Computed values

formula; symmetry; functional; result
La₅GaBi₂; Pbam; r2SCAN+rVV10; "principal EFG component V_zz at the Ga site 4.77 ×10²¹ V/m²; η of the EFG at Ga 0.70; Ga quadrupolar coupling constant C_Q (absolute value) 19.7 MHz; highest Ga NQR frequency 10.6 MHz; principal EFG component V_zz at the Bi site -8.34 ×10²¹ V/m²; η of the EFG at Bi 0.31"
Ca3As2P; P-62m; r2SCAN+rVV10 shifted to the HSE06 gap; "ordinary refractive index at 589 nm 2.86; refractive index n in the crystallographic c direction at λ = 589 nm 4.94"
CdSiN₂; I-42d; r2SCAN shifted to the HSE06 gap; "long-wavelength limit of the optical refractive index n_∞ 2.22; electronic contribution to the dielectric constant 4.95; 589 nm refractive index 2.29; Δn(λ → ∞) 0.051; refractive-index anisotropy at 589 nm 0.055; Abbe number 26"
Ca7Pd3; P63mc; r2SCAN; "average Bader volume of Ca 20.2 Å³; average Bader volume of Pd 50.7 Å³"
RhV₂Te₆; C2/m; r2SCAN+rVV10; atomic volume 26 Å3/atom
CoNiP₆; C2/m; HSE06; calculated VBM–CBM gap 0.0 eV
La₂AuScTe₅; Cmc2₁; r2SCAN+rVV10; ΔE_f -1.4 eV/atom
La₆SnSe₅; C2/m; r2SCAN+rVV10; ΔE_f -2.1 eV/atom
Sr₃Pd₂Ga₃; Cmcm; r2SCAN; "ε_2^inter(0.5 eV) 91; ε_2^inter(0.75 eV) 54; ε_2^inter(1 eV) 35; ε_2^inter(1.25 eV) 24; ε_2^inter(1.5 eV) 18; ε_2^inter(2 eV) 12"
Cd₂VCl₆; R-3; r2SCAN+U+rVV10; "energy above the ground-state hull 48 meV atom⁻¹; crystal density 3.80 g cm⁻³"
Ag₂PtIn; P4/mmm; r2SCAN; atomic volume 17 Å3/atom
elemental rubidium; Fddd; r2SCAN; "ε_2^inter(3 eV) 0.14; ε_2^inter(5 eV) 0.19"